{"formula": "trigonal ordered CdS0.5Se0.5", "sg": "#156", "case": "uniaxial strain ε = +0.5% along [0001]", "xc": "LDA", "lowest zone-center optical phonon frequency (negative if imaginary) [cm⁻¹]": 39.16}
{"formula": "MgSnP2", "sg": "I-42d", "xc": "PBE", "conduction-band effective mass [m_e]": 0.13}
{"formula": "GaSbSeTe2", "case": "sheet", "xc": "r2SCAN", "remark": "doubtful", "electron affinity χ [eV]": 4.6}
{"formula": "galena (lead(II) sulfide)", "case": "under 3 GPa pressure", "observed": "PbS (galena, Fm-3m) at ambient pressure: density 7.59 g/cm³; PbS (rock-salt, Fm-3m) at ambient pressure: a = 5.91 Å (298 K)", "xc": "r2SCAN", "lattice parameter along the a axis [Å]": 5.882, "volumetric mass density [g/cm3]": 7.809, "mean NN distance [Å]": 2.941, "smallest first-neighbour distance of lead [Å]": 2.941, "longest Pb bond length in the first coordination shell [Å]": 2.941, "dilatation ΔV/V [%]": -4.580}
{"formula": "hexagonal MnCa4S5", "sg": "#187", "xc": "PBEsol", "remark": "doubtful: it includes the strain energy of another functional's geometry", "ΔH_f [eV atom⁻¹]": -1.7}
{"formula": "orthorhombic La2PdSi6", "sg": "#38", "xc": "r2SCAN", "calculated E_g [eV]": 0.0}
{"formula": "cubic KCaWNbO6", "sg": "#216", "xc": "LDA", "electronic density of states near the Fermi level (within about 0.2 eV) [states/eV per atom]": 0.220}
{"formula": "orthorhombic K3PS2Se2", "sg": "#42", "xc": "PBE", "static dielectric constant ε_0": 8}
{"formula": "Zn3In2Si3N8", "sg": "Pm", "xc": "PET-OMAD-S (machine-learned potential)", "average volume per atom [Å³/atom]": 12}
{"formula": "rhombohedral YScIn2N4", "sg": "#166", "case": "uniaxial strain ε = -1.5% along [11-20]", "xc": "r2SCAN", "total energy per atom referenced to zero strain [meV per atom]": 2.674, "σ (uniaxial, tension positive) [GPa]": -4.560}
{"formula": "monoclinic NiP2GeSe6", "sg": "#5", "xc": "HSE06", "maximum local spin moment [μB]": 1.453}
{"formula": "FePd", "sg": "R-3m", "xc": "PBE", "average volume per atom [Å³/atom]": 14}